{"formula": "tetragonal LiHg2BSe4", "sg": "I-4", "case": "under biaxial strain of -1.5% in the (001) plane", "xc": "PET-MAD-S 1.6 (machine-learned potential)", "volume [Å³ per atom]": 22.8}
{"formula": "rhombohedral Ti2HfMo2", "sg": "R-3m", "xc": "PBEsol", "phonon-limited resistivity at 300 K [μΩ cm]": 51.9}
{"formula": "trigonal Y2ZrN3", "sg": "P-3m1", "case": "under 8 GPa", "xc": "HSE06", "lowest optical phonon at the zone centre (negative if imaginary) [cm⁻¹]": 145.6}
{"formula": "Au2Ag", "sg": "Immm", "xc": "r2SCAN", "transverse speed of sound in a polycrystal [km/s]": 1.294, "elastic Debye temperature [K]": 168.4}
{"formula": "orthorhombic Al4AsBi3", "sg": "Pmm2", "xc": "rSCAN", "remark": "doubtful: it includes the strain energy of another functional's geometry", "formation energy [eV per atom]": -0.15}
{"formula": "tetragonal TiPd7", "sg": "I4/mmm", "case": "under biaxial strain of +2.4% in the (100) plane", "xc": "GFN1-xTB (tight binding)", "volume [Å³ per atom]": 15.6}
{"formula": "tetragonal Ti4MoCu3", "sg": "P4/mmm", "case": "at the lattice parameters of Ti4MoRu3", "xc": "HSE06", "magnetic moment [μB per atom]": 0.33}
{"formula": "orthorhombic ZnBiI", "sg": "Cmcm", "xc": "r2SCAN+rVV10", "formation energy [eV per atom]": -0.38}
{"formula": "Cu2ZnY2Se5", "sg": "Cm", "xc": "PBEsol", "remark": "without LO-TO splitting", "highest zone-center phonon [cm⁻¹]": 249}
{"formula": "Sc3Pb", "sg": "P63/mmc", "xc": "HISS", "density of states within about 0.2 eV of the Fermi level [states/eV per atom]": 1.178}
{"formula": "monoclinic K4H2SeSI2", "sg": "Pm", "xc": "PBEsol", "mean electronic relative permittivity": 3.044, "long-wavelength refractive index (mean over directions)": 1.745}
{"formula": "tetragonal Mo2Si", "sg": "I4/mcm", "xc": "r2SCAN+SOC", "computed band gap [eV]": 0.00}